DFT results

According to DD-PBE0 on HSE06 geometries, a defect pair of an O vacancy and substitutional Ca on the Al site in alpha-Al2O3 (R-3c, No. 167) (charge +2, spin 1/2, about C1 symmetry, nucleus: Al with 6 O at 1.84 to 2.02 Å, 2.02 Å from the atom with the most spin) has a quadrupole coupling eQVzz/h of ²⁷Al of 3.31 MHz and a net spin on the atom (in its Voronoi cell) of -0.006 electrons.

At the PBEsol on HSE06 geometries level, a defect pair of an Al vacancy and substitutional Si on the Al site in 2H-AlN (charge +1, spin 3/2, about C1 symmetry, nucleus: Al with 4 N at 1.87 to 1.89 Å, 4.64 Å from the atom with the most spin) (remark: the ground state is unsure) shows a quadrupole coupling eQVzz/h of ²⁷Al of 3.50 MHz and a net spin on the atom (in its Voronoi cell) of 0.002 electrons.